DFT results

When B_i⁰ in Ta4Co3 (P6/mmm, no. 191) (28-site supercell) is calculated with OFR2, the density of states within about 0.4 eV of the Fermi level is 0.906 states/eV per atom.

We ran PBEsol on InAl5P3As3 (P3m1, no. 156) and found that its density of states within about 0.4 eV of the Fermi level is 0.257 states/eV per atom.

We ran r2SCAN+rVV10 on Co_Cu in CuO (P4_2/mmc, no. 131) (substitution level 1/16) and found that its density of states within about 0.4 eV of the Fermi level is 0.289 states/eV per atom, its spin polarisation near the Fermi level is -6.64 %, its net spin moment of the cell is 1.24 μB and its largest spin moment on one atom is 1.374 μB.

When vanadium replacing titanium (site 2 of 2) in Ti3SnC (C2/m, no. 12) (substitution level 1/18) is calculated with r²SCAN, the density of states within about 0.4 eV of the Fermi level is 0.883 states/eV per atom.

We ran HSE06 on Zr2PtSi2 (Immm, no. 71) and found that its density of states within about 0.4 eV of the Fermi level is 0.419 states/eV per atom.

We ran HSE06 on Fe_i⁰ in Ti3Fe (Cmcm, no. 63) (24-site supercell) and found that its density of states within about 0.4 eV of the Fermi level is 0.665 states/eV per atom.

We ran PBEsol on Ni_Rh in VRh (P4/mmm, no. 123) (substitution level 1/16) and found that its density of states within about 0.4 eV of the Fermi level is 1.062 states/eV per atom.

When V_C⁰ (next to 1 Hf, 3 Nb and 2 Ta) in HfTa2Nb2C5 (C2/m, no. 12) (30-site supercell) is calculated with r2SCAN+SOC, the density of states within about 0.4 eV of the Fermi level is 0.320 states/eV per atom.

When V_Sr⁰ (16-fold site) in Sr5Al6 (P-6m2, no. 187) (33-site supercell) is calculated with HISS, the density of states within about 0.4 eV of the Fermi level is 0.529 states/eV per atom.

When Y substituting for La (20-fold site) in LaPt2Ni (C2/m) (1 in 9) is calculated with r²SCAN, the density of states within about 0.4 eV of the Fermi level is 0.657 states/eV per atom, the spin polarisation near the Fermi level is -18.00 %, the net spin moment of the cell is 4.052 μB and the largest spin moment on one atom is 0.549 μB.

When LaIrCoP2 (I-4m2, no. 119) is calculated with HSE06, the density of states within about 0.4 eV of the Fermi level is 0.327 states/eV per atom.

We ran MS-PBEl on C_i⁰ in Ag7Sn (Fm-3m, no. 225) (32-site supercell) and found that its density of states within about 0.4 eV of the Fermi level is 0.267 states/eV per atom.

We ran r²SCAN on W substituting for Ta (next to 2 Nb, 8 Ta and 4 V) in Ta3NbV (C2/m) (16.7% W) and found that its density of states within about 0.4 eV of the Fermi level is 1.255 states/eV per atom.

We ran r²SCAN on Cu11SbAs4Se16 (P1) and found that its density of states within about 0.4 eV of the Fermi level is 0.438 states/eV per atom.

We ran r2SCAN+rVV10 on Al substituting for Zn (next to 1 Ni, 7 Rh and 6 Zn) in Rh2NiZn3 (P-3m1) (1 in 18) and found that its density of states within about 0.4 eV of the Fermi level is 0.380 states/eV per atom.

When Ca2AgIn5 (I4/mmm, no. 139) is calculated with r2SCAN+D3(BJ)-ATM, the density of states within about 0.4 eV of the Fermi level is 0.432 states/eV per atom.

We ran MS1 on Si_Rh in RhSn2 (I4/mcm, no. 140) (substitution level 1/8) and found that its density of states within about 0.4 eV of the Fermi level is 0.417 states/eV per atom.

We ran PBEsol on Sc6Ag5Bi (C2/m, no. 12) and found that its density of states within about 0.4 eV of the Fermi level is 1.020 states/eV per atom.

When a neutral Ti vacancy in Hf2NbTi2C5 (R-3m) (40-atom cell) is calculated with MS-B86bl, the density of states within about 0.4 eV of the Fermi level is 0.238 states/eV per atom.

When KBaMo6Te6 (P-6, no. 174) is calculated with r²SCAN (remark: doubtful), the density of states within about 0.4 eV of the Fermi level is 0.271 states/eV per atom.

When Pd_Ir in LiSr3IrO6 (R-3c, no. 167) (substitution level 1/4) is calculated with LDA, the density of states within about 0.4 eV of the Fermi level is 0.382 states/eV per atom, the spin polarisation near the Fermi level is -24.25 %, the net spin moment of the cell is 4.864 μB and the largest spin moment on one atom is 1.107 μB.

When Al_Ni⁰ in NiCu2Al4 (I4/mmm, no. 139) (28-site supercell) is calculated with HSE06, the density of states within about 0.4 eV of the Fermi level is 0.209 states/eV per atom.

We ran r2SCAN+SOC on Re_Ti in L12 TiRh3 (substitution level 1/8) and found that its density of states within about 0.4 eV of the Fermi level is 0.712 states/eV per atom.

We ran r2SCAN+SOC on Mo2Al2B7C (Fmm2, no. 42) (distant dopant pair) and found that its density of states within about 0.4 eV of the Fermi level is 0.251 states/eV per atom.